r²SCAN+rVV10 predicts that a neutral Te atom on Ge's site in Ge(001) surface with a 2×1 surface unit cell and H termination (1.28 nm² cell) has a mean length of the Te atom's bonds to the host (in the second atomic layer) of 2.77 Å, a mean length of the Te atom's bonds to the host (in the third atomic layer (between the dimer rows)) of 2.75 Å, a mean length of the Te atom's bonds to the host (in the fourth atomic layer (between the dimer rows)) of 2.75 Å, a mean length of the Te atom's bonds to the host (in the fourth atomic layer (under a dimer row)) of 2.70 Å, a mean length of the Te atom's bonds to the host (in the sixth atomic layer) of 2.73 Å and a mean length of the Te atom's bonds to the host (in the ninth atomic layer) of 2.73 Å.
r²SCAN+rVV10 predicts that a neutral Te atom on Si's site in Si(001)-(2×1)-H surface with the in-plane lattice strained +3.0% from its unstrained value (2.51 nm² cell) has a mean length of the Te atom's bonds to the host (in the sixth atomic layer) of 2.68 Å, a mean length of the Te atom's bonds to the host (in the ninth atomic layer) of 2.69 Å and a mean length of the Te atom's bonds to the host (in the top atomic layer, without that site's H) of 2.66 Å.